Computed values

Sn_Ga with added H near the a-HfO$_2$/a-InGaZnO$_4$ interface, 6.2 Å into the a-InGaZnO$_4$ from interface 1 by r2SCAN meta-GGA (remark: one site in one model; not checked against measurements) -> passivation reaction energy (negative if exothermic) exchanging atoms with H2 molecules (Fermi level at mid-gap of amorphous InGaZnO4) -1.26 eV
amorphous Al$_2$O$_3$ film surface with an areal OH density of 7.2/nm², reaction [C2F3O2]* + Mo(CO)6 → [C2F3O2]Mo(CO)5* + CO at a full inhibitor layer of CF3COOH (bound by CF3COOH + OH* → C2O2F3* + H2O; 3.6 per nm²), 1.11 nm² of surface per supercell by r2SCAN+rVV10 (remark: not checked against measurements; an unconfirmed saddle; one patch of a glass that a learned potential made; the slab has a lower form) -> transition-state energy (relative to the separated reactants) 0.94 eV, activation barrier (from the adsorbed state) 1.57 eV